Calculated properties

| crystal | case | functional | remark | nuclear quadrupole coupling constant C_Q of ¹⁷O [MHz] | asymmetry parameter η of the electric field gradient tensor |
|---|---|---|---|---|---|
| non-crystalline InGaZnO4 | O atom (bonded to 1 Ga and 2 Zn; to 1 Ga and 3 Zn without the defect; 1.98 Å from the defect) at interstitial H (charge -1; as a hydroxyl; nearest metals Ga at 2.5 Å, Ga at 2.5 Å, Zn at 2.6 Å, Zn at 3.0 Å and In at 3.3 Å) | r2SCAN | such values missed their lab check; a learned potential made the glass; it may ionize in a larger cell; metals trap two of the electrons, and in HSE06 such forms are almost never as stable as charge +1; includes a lasting rearrangement of the glass | 4.09 | 0.68 |